DFT results

Rb₂HgZn₂GeTe₆ in C2/c, monoclinic by DFT (r2SCAN) -> bulk modulus K 22 GPa
Sc₂OS in P6₃/mmc, hexagonal by r2SCAN+rVV10 -> bulk modulus K 142 GPa
TiPd₅Hg₂ in P4/mmm, tetragonal by DFT (r2SCAN) -> bulk modulus K 158 GPa
TbNiSi₂ in Cmcm, orthorhombic by DFT (r2SCAN) -> bulk modulus K 132 GPa
Ca2TiTa2N5 in R3m by DFT (r2SCAN) -> bulk modulus K 225 GPa
Cu₉Al₃Ge in P4̄3m, cubic by DFT (PBEsol) -> bulk modulus K 145 GPa
LiCuO in I4/mmm, tetragonal by r2SCAN+U -> bulk modulus K 80 GPa
Ru₄Os₅Ga₃Al₃Si₉ in P1̄, triclinic by DFT (r2SCAN) -> bulk modulus K 210 GPa
LiAgIn₂Te₄ in I4̄, tetragonal by r2SCAN+rVV10 -> bulk modulus K 35 GPa
Sc2CSe in R-3m by DFT (r2SCAN) -> bulk modulus K 122 GPa
CuCdSnGeSiAs₅ in P1, triclinic by r2SCAN+rVV10 -> bulk modulus K 70 GPa
LiAl₅S₈ in I4̄m2, tetragonal by DFT (r2SCAN) -> bulk modulus K 49 GPa
Mg2AlTi9N12 in P2/m by DFT (r2SCAN) -> bulk modulus K 271 GPa
LiSn₄ in P6̄m2, hexagonal by DFT (r2SCAN) -> bulk modulus K 47 GPa
Mn₂CoNi₄Cu in I4/mmm, tetragonal by DFT (r2SCAN) -> bulk modulus K 176 GPa
BiFeO₄ in I4₁md, tetragonal by r2SCAN+U -> bulk modulus K 169 GPa